DFT results

At the HSE06@PBE level, Cd5ZnSSe5 in Cm (-1.2% uniaxial strain along [010]) shows a computed band gap of 1.42 eV.
At the DFT (PBEsol) level, Ni3Al4 in No. 12 (-1.6% uniaxial strain along [100]) shows a distance from Ni to its farthest first-shell neighbor of 2.493 Å and a mean lateral strain ε_lat of 0.591 %.